Computed values

With vdW-DF, we obtain for TiFe₂Rh (F-43m) a magnetic moment per atom of 1.2 μB/atom.